1. tetragonal ordered MgIn4.5Ga0.5 [P4/mmm]: mBEEF density of states within about 0.4 eV of the Fermi energy 0.401 states/eV per atom
2. AlTi3N2 MAX phase, neutral titanium vacancy defect (6-fold site), supercell of 48 atoms: DFT-r2SCAN density of states within about 0.4 eV of the Fermi energy 0.434 states/eV per atom
3. hexagonal AlNb4SiC2 [P-6m2], indium at the silicon position, site fraction 1/4: r²SCAN+SOC density of states within about 0.4 eV of the Fermi energy 0.386 states/eV per atom
4. monoclinic Pt4MoVSi6 [Pm], neutral silicon vacancy defect (site 1 of 6), supercell of 24 atoms: DFT-PBEsol density of states within about 0.4 eV of the Fermi energy 0.423 states/eV per atom
5. Sr3LaTa2Fe2O12 [P1], F substituting for O (site 3 of 12), 8.33% F: DFT-PBEsol (remark: doubtful: two programs disagree under PBEsol) density of states within about 0.4 eV of the Fermi energy 0.307 states/eV per atom, spin polarization P close to the Fermi level -99.93 %, total spin magnetic moment of the cell 8 μ_B, maximum atom-resolved spin moment 3.508 μ_B
6. orthorhombic Pt2Nb [Immm]: optPBE-vdW density of states within about 0.4 eV of the Fermi energy 0.593 states/eV per atom
7. orthorhombic Sn4Sb3Te [Cmmm], neutral antimony vacancy defect (site 1 of 2), supercell of 32 atoms: HSE12s density of states within about 0.4 eV of the Fermi energy 0.418 states/eV per atom
8. rhombohedral ZnMg5 [R32], mercury at the zinc position, site fraction 1/8: r²SCAN+SOC (remark: doubtful) density of states within about 0.4 eV of the Fermi energy 0.301 states/eV per atom
9. rhombohedral Co3Ti4 [R-3], neutral titanium vacancy defect (next to 8 Ti), supercell of 28 atoms: DFT-PBEsol density of states within about 0.4 eV of the Fermi energy 1.153 states/eV per atom, spin polarization P close to the Fermi level 11.54 %, total spin magnetic moment of the cell 5.4 μ_B, maximum atom-resolved spin moment 0.548 μ_B
10. tetragonal Nb8Ta [I4/mmm], neutral niobium vacancy defect (next to 8 Nb), supercell of 27 atoms: DFT-HSE06 density of states within about 0.4 eV of the Fermi energy 1.114 states/eV per atom
11. Cu3Al [P3m1], Ga substituting for Al (site 1 of 2), 25% Ga: DFT-HSE06 (remark: doubtful: the k-mesh, or the interpolation on it, may be too coarse) density of states within about 0.4 eV of the Fermi energy 0.261 states/eV per atom
12. MgPtCu4 [F-43m]: DFT (LDA) density of states within about 0.4 eV of the Fermi energy 0.349 states/eV per atom
13. orthorhombic InSc2Mg [Pmmm]: AM05 density of states within about 0.4 eV of the Fermi energy 0.967 states/eV per atom
14. Mg2Pd3Cu3 [Pmmm], Ag substituting for Cu (next to 4 Cu, 4 Mg and 4 Pd), 1 in 12: HSE03 density of states within about 0.4 eV of the Fermi energy 0.191 states/eV per atom
15. antiperovskite Cu4N: DFT (LDA) density of states within about 0.4 eV of the Fermi energy 0.347 states/eV per atom
16. Cr2C [R-3m]: DFT-HSE06 density of states within about 0.4 eV of the Fermi energy 0.554 states/eV per atom
17. monoclinic Nb6AlMg2C3 [Cm]: WC density of states within about 0.4 eV of the Fermi energy 0.474 states/eV per atom
18. LaCu2AsP [Cmcm]: mBEEF density of states within about 0.4 eV of the Fermi energy 0.354 states/eV per atom
19. monoclinic NbTi2CrN4 [P2/m]: DFT-PBEsol density of states within about 0.4 eV of the Fermi energy 0.581 states/eV per atom, spin polarization P close to the Fermi level 13.28 %, maximum atom-resolved spin moment 1.669 μ_B
20. tetragonal AlCuCoTa [P4mm], iron at the cobalt position, site fraction 1/8: DFT-r2SCAN density of states within about 0.4 eV of the Fermi energy 0.595 states/eV per atom
21. orthorhombic CuPdSc [Cmcm], neutral palladium on the copper site, supercell of 36 atoms: DFT-r2SCAN density of states within about 0.4 eV of the Fermi energy 0.597 states/eV per atom
22. cubic Mg2Ca6N [Fm-3m], neutral calcium vacancy defect, supercell of 36 atoms: HSEsol density of states within about 0.4 eV of the Fermi energy 0.642 states/eV per atom
23. tetragonal NiPt2Fe [P4/mmm], cadmium at the nickel position, 12.5% Cd doping: OFR2 density of states within about 0.4 eV of the Fermi energy 0.824 states/eV per atom, spin polarization P close to the Fermi level -55.54 %, total spin magnetic moment of the cell 37.52 μ_B, maximum atom-resolved spin moment 3.240 μ_B
24. MgSc2B6 [P6/mmm]: AM05 density of states within about 0.4 eV of the Fermi energy 0.247 states/eV per atom
25. tetragonal Nb3Sr4O10 [I4/mmm]: DFT-PBEsol density of states within about 0.4 eV of the Fermi energy 0.251 states/eV per atom
26. tetragonal NiAl7Pd6Pt2La4 [P-42m], two widely spaced dopants: DFT-r2SCAN density of states within about 0.4 eV of the Fermi energy 0.664 states/eV per atom
27. SnAsTe3, aluminum at the arsenic position in a sheet, site fraction 1/7: DFT-PBEsol density of states within about 0.4 eV of the Fermi energy 0.427 states/eV per atom
28. monoclinic ScIBr [P21/m], selenium at the bromine position, site fraction 1/8: r²SCAN+D3(BJ) density of states within about 0.4 eV of the Fermi energy 0.684 states/eV per atom
29. orthorhombic GaRhZr [Amm2]: DFT-r2SCAN density of states within about 0.4 eV of the Fermi energy 0.653 states/eV per atom
30. monoclinic Zn2Sn2PBi3 [C2]: WC density of states within about 0.4 eV of the Fermi energy 0.119 states/eV per atom
31. hexagonal Co3CeB2 [P6/mmm]: DFT-HSE06 density of states within about 0.4 eV of the Fermi energy 0.376 states/eV per atom
32. 1T-SiTe2 [P-3m1]: rVV10 density of states within about 0.4 eV of the Fermi energy 0.541 states/eV per atom